Simulation summary

[HSE06 with spin–orbit coupling] Ga2MoO6 [P42/mnm], holes: largest ratio of power factor to scattering time at 300 K = 5.3 ×10¹⁰ W/(m K² s), largest ratio of power factor to scattering time at 600 K = 13 ×10¹⁰ W/(m K² s), largest ratio of power factor to scattering time at 900 K = 24 ×10¹⁰ W/(m K² s)
[r2SCAN] orthorhombic TaMo3 [No. 71]: resistivity ρa at T = 300 K = 4.5 μΩ cm, b-axis resistivity at 300 K = 4.3 μΩ cm, c-axis resistivity at 300 K = 5.3 μΩ cm
[HSE06] Zn4Se3S [P-43m]: electronic contribution to the dielectric constant = 5.81, real part of the refractive index = 2.41, optical birefringence = 0.000, sub-bandgap reflectance = 0.171, clamped-ion polarisability = 25.8 Å³ per formula unit
[r2SCAN] hexagonal Dy3CuSnS7 [No. 173] (remark: without LO-TO splitting): highest Γ-point phonon frequency = 390 cm^-1
[r2SCAN with spin–orbit coupling] monoclinic Cs2S2O8 [No. 14], n-type carriers (remark: The electrons are so heavy that they may hop rather than move in bands, which the calculation assumes): thermoelectric power (TEP) at 900 K with doping of 1e+18 per cubic centimetre = -784 μV K⁻¹, thermoelectric power (TEP) at 900 K with doping of 1e+19 per cubic centimetre = -585 μV K⁻¹, thermoelectric power (TEP) at 900 K with doping of 1e+20 per cubic centimetre = -386 μV K⁻¹, thermoelectric power (TEP) at 900 K with doping of 1e+21 per cubic centimetre = -179 μV K⁻¹
[r2SCAN] monoclinic Na2BaSi2O6 [No. 4]: peak center of the strongest Raman line = 627 cm^-1, percentage of the total Raman spectral area in the strongest line = 16, scattering efficiency of the most intense Raman band = 16 ×10⁻⁹ per cm per sr, Raman efficiency summed over all modes = 100 ×10⁻⁹ per cm per sr, mean ε∞ = 2.61
[r2SCAN+rVV10] monoclinic RbZrS2F [No. 11], at a temperature of 300 K: lattice thermal conductivity along the a axis within a single 100 nm grain = 0.85 W/m·K, single-grain lattice thermal conductivity κl (b axis, 100 nm grain) = 2.8 W/m·K, lattice thermal conductivity along the c axis within a single 100 nm grain = 0.49 W/m·K
[r2SCAN] olivine Er2ZnS4: average LO phonon energy = 36 meV
[r2SCAN+rVV10 and r2SCAN] monoclinic SbP5 [No. 8]: electron Fröhlich coupling constant = 0.104, polaron binding energy for electrons = 1.6 meV, Frohlich coupling strength for holes = 0.142, hole polaron binding energy = 2.3 meV, m_pol (holes) = 1.4 m_e, average LO phonon energy = 16 meV
[HSE06] Pr2O2S [P-3m1], electrons: thermoelectric power (TEP) at 600 K with doping of 1e+18 per cubic centimetre = -587 μV K⁻¹, thermoelectric power (TEP) at 600 K with doping of 1e+19 per cubic centimetre = -389 μV K⁻¹, thermoelectric power (TEP) at 600 K with doping of 1e+20 per cubic centimetre = -201 μV K⁻¹, thermoelectric power (TEP) at 600 K with doping of 1e+21 per cubic centimetre = -69 μV K⁻¹
[r2SCAN] CaMn2As2 [P-3m1]: root-mean-square displacement of Ca along one axis at 0 K = 0.052 Å, root-mean-square displacement of Mn along one axis at 0 K = 0.047 Å, root-mean-square displacement of As along one axis at 0 K = 0.041 Å
[r2SCAN with spin–orbit coupling] hexagonal TiS2 [No. 186] (remark: The undoped crystal's own electrons and holes change the coefficient by 10 μV/K or more up to 10¹⁸ per cm³ at 300 K, up to 10²⁰ at 600 K and up to 10²⁰ at 900 K, and the second set's often at heavier doping and lower temperature too. Those values hang on the gap, and on giving electrons and holes the same relaxation time. r2SCAN usually makes a gap too narrow. HSE06 gives these bands a gap of 0.68 eV): thermopower S (undoped, T = 300 K) = 154 μV K⁻¹, thermopower S (undoped, T = 600 K) = 86 μV K⁻¹, thermopower S (undoped, T = 900 K) = 60 μV K⁻¹